ordered PbS0.4Se0.6 [C2/m], neutral S vacancy, calculated in a cell of 30 atoms by r2SCAN => mean outward shift of the defect site's first shell of neighbours -0.024 Å, largest shift of a host atom 0.087 Å
Al2O3 [R-3], (11-20) surface, 4.8 Å film by MACE-MPA-0 (machine-learned potential) => surface energy 1.34 J/m2; vs lab value: Al2O3 (phase not stated): mean surface energy = 0.905 J/m² (face)
Ge2Si [P3m1], neutral Si self-interstitial, 36-atom supercell, Si-rich conditions by PET-OMat-S (machine-learned potential) => defect formation energy 3.19 eV
Ag2MgLi [P4/mmm] by PBE (remark: doubtful: the cell and its end members may not have kept one structure) => energy of mixing from MgAg and LiAg in the Pm-3m structure 3.502 meV/atom